DFT results

Q: What does TPSS give for ordered Sc₀.₂₅Ga₀.₅Al₀.₂₅N [No. 65]?
A: The volume per atom is 9.8 Å^3/atom.

Q: What does HSEsol give for Ca₂Cu₂In [No. 71]?
A: The volume per atom is 22.2 Å^3/atom.